DFT results

With r2SCAN+rVV10, we obtain for Hf₃ZrN [P2/m] a formation energy of -0.87 eV/atom.
Calculations on Ba3ScIr2O9 [P63/mmc] with r²SCAN yield a formation energy of -2.38 eV/atom.
Calculations on ScSbS3 [P21/m] with HSE06 yield a formation energy of -1.16 eV/atom.
Calculations on Sr₂SnO₄ [P4₂/ncm] with HSE06 yield a formation energy of -2.44 eV/atom.
With r2SCANh, we obtain for Ca₃Pd₂Sn₂ [Pbcm] a formation energy of -0.88 eV/atom.
Calculations on Nb₃Se₄S₂ [C2/m] with r2SCAN+rVV10 yield a formation energy of -1.04 eV/atom.
With r2SCAN+rVV10, we obtain for RhCd7Zn8Sn16Sb32 [P-4] a formation energy of -0.05 eV/atom.
Calculations on Y₂GeO₅ [C2/c] with HSE06 yield a formation energy of -3.04 eV/atom.
With r²SCAN, we obtain for Tl3Te2 [P-3m1] a formation energy of -0.28 eV/atom.
With r²SCAN, we obtain for AcPdSi [P63/mmc] a formation energy of -0.93 eV/atom.
Calculations on MnCoSi₂ [P2₁] with r²SCAN yield a formation energy of -0.36 eV/atom.
With r²SCAN, we obtain for Hg [P6/mmm] a formation energy of 0.00 eV/atom.
With r²SCAN, we obtain for PrPdSn [P-62m] a formation energy of -0.95 eV/atom.
Calculations on AuPS [Pnma] with r²SCAN yield a formation energy of -0.07 eV/atom.
Calculations on K₂Mn₃F₈ [Cmmm] with r2SCAN+U yield a formation energy of -3.00 eV/atom.
Calculations on InCrO₃ [R3c] with r²SCAN yield a formation energy of -2.09 eV/atom.
Calculations on NiIn₁₅Se₁₆S₈ [Cm] with r2SCAN+rVV10 yield a formation energy of -0.57 eV/atom.
Calculations on La2BiTe [I41/amd] with r2SCAN+rVV10 yield a formation energy of -1.60 eV/atom.
With r²SCAN, we obtain for wurtzite BeS a formation energy of -1.22 eV/atom. As measured, BeS (F-43m) has a formation enthalpy of -230 kJ/mol.
Calculations on Ca₁₆AlV₁₅O₄₈ [P-1] with r2SCAN+U yield a formation energy of -2.97 eV/atom.
With r²SCAN, we obtain for Li₂W₂O₇ [P-1] a formation energy of -2.39 eV/atom.
With r²SCAN, we obtain for Ca₃LaPd₄ [P4/mmm] a formation energy of -0.70 eV/atom.
Calculations on Sr₃In₇Sn₄ [Immm] with r2SCAN+rVV10 yield a formation energy of -0.39 eV/atom.
With r²SCAN, we obtain for Sc₂NiGa₃ [Cm] a formation energy of -0.67 eV/atom.